Computed values

PBEsol on HSE06 geometries run on alpha-Al2O3, interstitial Co atom, charge +1, spin 1, about S6 symmetry, nucleus: O with 4 Al at 1.85 to 1.98 Å, 4.64 Å from the atom with the most spin, mean of 6 alike finished: isotropic ¹⁷O hyperfine constant A_iso = -0.98 MHz, uniaxial hyperfine constant b of the oxygen-17 nucleus (A∥ = a + 2b) = -0.22 MHz, ¹⁷O quadrupolar coupling constant CQ = 2.23 MHz, atomic spin population (Voronoi partitioning) = 0.002 electrons
DFT (r2SCAN) run on amorphous In-Zn oxide (In:Zn = 5:1), In atom (neighbours O at 2.03, 2.04, 2.11, 2.24 and 2.44 Å; nearest metal In at 3.00 Å; 3.77 Å from the defect) at an O vacancy holding one H (charge 0; as H on metal; the missing O was bonded to 4 In; nearest metals In at 1.8 Å, In at 2.4 Å, In at 2.7 Å, In at 2.7 Å and Zn at 3.4 Å) (remark: a learned potential made the glass; it may ionize in a larger cell; this form is never the stable one in HSE06) finished: s-projected atomic spin population (PAW sphere) = 0.002 electrons, np↑ − np↓ within the atomic PAW sphere = 0.005 electrons, d component of the site-projected spin magnetisation (PAW sphere) = 0.009 electrons